metathesis reaction ZnCl$_2$ + SiH$_2$I$_2$ → ZnClI + SiH$_2$ClI in the gas phase by transition-state theory with Eckart tunneling on ωB97M-V//ωB97X-D3(BJ) (remark: not checked against measurements) → log10(k$_∞$/cm³ molecule⁻¹ s⁻¹) at 100 °C -19.7, log10(k$_∞$/cm³ molecule⁻¹ s⁻¹) at 200 °C -18.4, log10(k$_∞$/cm³ molecule⁻¹ s⁻¹) at 300 °C -17.6, log10(k$_∞$/cm³ molecule⁻¹ s⁻¹) at 400 °C -17.0
gas-phase ligand exchange MoHCp(CO)3 + AlCl3 → MoCpCl(CO)3 + AlHCl2 by transition-state theory with Eckart tunneling on PW6B95-D3(BJ)//ωB97X-D3(BJ) (remark: not checked against measurements) → log10(k$_∞$/cm³ molecule⁻¹ s⁻¹) at 100 °C -24.1, log10(k$_∞$/cm³ molecule⁻¹ s⁻¹) at 200 °C -21.8, log10(k$_∞$/cm³ molecule⁻¹ s⁻¹) at 300 °C -20.6, log10(k$_∞$/cm³ molecule⁻¹ s⁻¹) at 400 °C -19.7
gas-phase protolysis Cu(P(CH3)3)Cp + CH3OH → Cu(P(CH3)3)(CH3O) + CpH by transition-state theory with Eckart tunneling on r²SCAN-D4//ωB97X-D3(BJ) (remark: the same calculation in ωB97M-V missed its lab check on rates) → log10(k$_∞$/cm³ molecule⁻¹ s⁻¹) at 100 °C -20.9, log10(k$_∞$/cm³ molecule⁻¹ s⁻¹) at 200 °C -19.6, log10(k$_∞$/cm³ molecule⁻¹ s⁻¹) at 300 °C -18.7, log10(k$_∞$/cm³ molecule⁻¹ s⁻¹) at 400 °C -18.1
the gas-phase ligand exchange Ir(acac)(cod) + AlI3 → Ir(cod)I + Al(acac)I2, acac: acetylacetonate, cod: 1,5-cyclooctadiene by transition-state theory with Eckart tunneling on r²SCAN-D4//ωB97X-D3(BJ) (remark: not checked against measurements; overstated, as the saddle lies below the reactants; the pair may be trapped as a complex) → log10(k$_∞$/cm³ molecule⁻¹ s⁻¹) at 100 °C -9.9, log10(k$_∞$/cm³ molecule⁻¹ s⁻¹) at 200 °C -10.8, log10(k$_∞$/cm³ molecule⁻¹ s⁻¹) at 300 °C -11.8, log10(k$_∞$/cm³ molecule⁻¹ s⁻¹) at 400 °C -12.6
the gas-phase protolysis MoF5 + (CH3)2NNH2 → Mo(CH3N(CH3)NH)F4 + HF by transition-state theory with Eckart tunneling on ωB97M-V//ωB97X-D3(BJ) (remark: this method missed its lab check on rates; overstated, as the saddle lies below the reactants) → log10(k$_∞$/cm³ molecule⁻¹ s⁻¹) at 100 °C -9.5, log10(k$_∞$/cm³ molecule⁻¹ s⁻¹) at 200 °C -9.7, log10(k$_∞$/cm³ molecule⁻¹ s⁻¹) at 300 °C -10.6, log10(k$_∞$/cm³ molecule⁻¹ s⁻¹) at 400 °C -11.3
gas-phase proton-transfer reaction TaBr$_5$ + CH$_3$CH$_2$OH → Ta(CH$_3$CH$_2$O)Br$_4$ + HBr by transition-state theory with Eckart tunneling on PW6B95-D3(BJ)//ωB97X-D3(BJ) (remark: the same calculation in ωB97M-V missed its lab check on rates; overstated, as the saddle lies below the reactants) → log10(k$_∞$/cm³ molecule⁻¹ s⁻¹) at 100 °C -13.8, log10(k$_∞$/cm³ molecule⁻¹ s⁻¹) at 200 °C -14.0, log10(k$_∞$/cm³ molecule⁻¹ s⁻¹) at 300 °C -14.1, log10(k$_∞$/cm³ molecule⁻¹ s⁻¹) at 400 °C -14.2
protolytic elimination of HCl from RuCl₄ + HCOOH to form Ru(HCOO)Cl₃ in the gas phase by transition-state theory with Eckart tunneling on ωB97M-V//ωB97X-D3(BJ) (remark: this method missed its lab check on rates; a ground state's spin is unsure; needs a change of spin, so may be far slower; another path, which needs no crossing of spins, may set the rate) → log10 k$_{HPL}$ (triplet pathway, T = 100 °C, k in cm³/molecule/s) -17.6, log10 k$_{HPL}$ (triplet pathway, T = 200 °C, k in cm³/molecule/s) -16.7, log10 k$_{HPL}$ (triplet pathway, T = 300 °C, k in cm³/molecule/s) -16.1, log10 k$_{HPL}$ (triplet pathway, T = 400 °C, k in cm³/molecule/s) -15.6
gas-phase reaction HfCpCl3 + Si(NH2)(OSiH3)3 → Hf(NHSi(OSiH3)3)CpCl2 + HCl, second reactant: a molecular model of an amino group on oxide; surface modeled: silicon oxynitride by transition-state theory with Eckart tunneling on PBE0-D3(BJ)//ωB97X-D3(BJ) (remark: not checked against measurements; another of the model's groups binds in the highest saddle, which may lie too low) → log10(k$_∞$/cm³ molecule⁻¹ s⁻¹) at 100 °C -23.8, log10(k$_∞$/cm³ molecule⁻¹ s⁻¹) at 200 °C -22.8, log10(k$_∞$/cm³ molecule⁻¹ s⁻¹) at 300 °C -22.1, log10(k$_∞$/cm³ molecule⁻¹ s⁻¹) at 400 °C -21.5
protolysis reaction Ti(CH$_3$)Cl$_3$(g) + HN(CH$_3$)$_2$(g) → Ti(N(CH$_3$)$_2$)(CH$_3$)Cl$_2$(g) + HCl(g) by transition-state theory with Eckart tunneling on ωB97M-V//ωB97X-D3(BJ) (remark: this method missed its lab check on rates) → log10(k$_∞$/cm³ molecule⁻¹ s⁻¹) at 100 °C -21.7, log10(k$_∞$/cm³ molecule⁻¹ s⁻¹) at 200 °C -20.1, log10(k$_∞$/cm³ molecule⁻¹ s⁻¹) at 300 °C -19.0, log10(k$_∞$/cm³ molecule⁻¹ s⁻¹) at 400 °C -18.3
the gas-phase protolysis BBr(NH2)2 + NH3 → B(NH2)3 + HBr by transition-state theory with Eckart tunneling on PW6B95-D3(BJ)//ωB97X-D3(BJ) (remark: the same calculation in ωB97M-V missed its lab check on rates) → log10(k$_∞$/cm³ molecule⁻¹ s⁻¹) at 100 °C -16.8, log10(k$_∞$/cm³ molecule⁻¹ s⁻¹) at 200 °C -16.0, log10(k$_∞$/cm³ molecule⁻¹ s⁻¹) at 300 °C -15.6, log10(k$_∞$/cm³ molecule⁻¹ s⁻¹) at 400 °C -15.2
the gas-phase ligand exchange GaH(CH3)2 + SiH4 → GaH2(CH3) + SiH3CH3 by transition-state theory with Eckart tunneling on r²SCAN-D4//ωB97X-D3(BJ) (remark: not checked against measurements) → log10(k$_∞$/cm³ molecule⁻¹ s⁻¹) at 100 °C -28.0, log10(k$_∞$/cm³ molecule⁻¹ s⁻¹) at 200 °C -25.0, log10(k$_∞$/cm³ molecule⁻¹ s⁻¹) at 300 °C -22.9, log10(k$_∞$/cm³ molecule⁻¹ s⁻¹) at 400 °C -21.5
gas-phase reaction MoOCl4 + Si(CH3)(OSiH3)3 → Mo(OSi(OSiH3)3)(CH3)Cl4, second reactant: a molecular model of a methyl; surface modeled: a low-k organosilicate by transition-state theory with Eckart tunneling on ωB97M-V//ωB97X-D3(BJ) (ωB97X-V for some structures) (remark: not checked against measurements; a lower saddle may exist) → log10(k$_∞$/cm³ molecule⁻¹ s⁻¹) at 100 °C -45.6, log10(k$_∞$/cm³ molecule⁻¹ s⁻¹) at 200 °C -39.4, log10(k$_∞$/cm³ molecule⁻¹ s⁻¹) at 300 °C -35.4, log10(k$_∞$/cm³ molecule⁻¹ s⁻¹) at 400 °C -32.5
the gas-phase silylation IrCl(CO)3 + SiHCl3 → Ir(SiCl3)(CO)3 + HCl by transition-state theory with Eckart tunneling on PW6B95-D3(BJ)//ωB97X-D3(BJ) (remark: not checked against measurements) → log10(k$_∞$/cm³ molecule⁻¹ s⁻¹) at 100 °C -22.9, log10(k$_∞$/cm³ molecule⁻¹ s⁻¹) at 200 °C -21.4, log10(k$_∞$/cm³ molecule⁻¹ s⁻¹) at 300 °C -20.4, log10(k$_∞$/cm³ molecule⁻¹ s⁻¹) at 400 °C -19.7
the gas-phase ligand exchange Pt(MeCp)(CH3)3 + Zn(C2H5)2 → Pt(C2H5)(MeCp)(CH3)2 + Zn(C2H5)(CH3) by transition-state theory with Eckart tunneling on PBE0-D3(BJ)//ωB97X-D3(BJ) (remark: not checked against measurements; a far lower saddle may exist; another path may be far faster) → log10(k$_∞$/cm³ molecule⁻¹ s⁻¹) at 200 °C -35.2
gas-phase reaction between Ta(CH$_3$)$_3$Cl$_2$ and CF$_3$ yielding Ta(CH$_2$)(CH$_3$)$_2$Cl$_2$ and CHF$_3$ by abstraction by transition-state theory with Eckart tunneling on PW6B95-D3(BJ)//ωB97X-D3(BJ) (remark: not checked against measurements) → log10(k$_∞$/cm³ molecule⁻¹ s⁻¹) at 100 °C -16.8, log10(k$_∞$/cm³ molecule⁻¹ s⁻¹) at 200 °C -16.3, log10(k$_∞$/cm³ molecule⁻¹ s⁻¹) at 300 °C -15.9, log10(k$_∞$/cm³ molecule⁻¹ s⁻¹) at 400 °C -15.6
bimolecular metathesis of gaseous SiH$_2$(CH$_2$CH$_3$)(N(CH$_3$)$_2$) and Zn(C$_2$H$_5$)$_2$ to gaseous SiH(CH$_2$CH$_3$)$_2$(N(CH$_3$)$_2$) and ZnH(C$_2$H$_5$) by transition-state theory with Eckart tunneling on ωB97M-V//ωB97X-D3(BJ) (remark: not checked against measurements) → log10(k$_∞$/cm³ molecule⁻¹ s⁻¹) at 100 °C -28.5, log10(k$_∞$/cm³ molecule⁻¹ s⁻¹) at 200 °C -26.0, log10(k$_∞$/cm³ molecule⁻¹ s⁻¹) at 300 °C -24.4, log10(k$_∞$/cm³ molecule⁻¹ s⁻¹) at 400 °C -23.2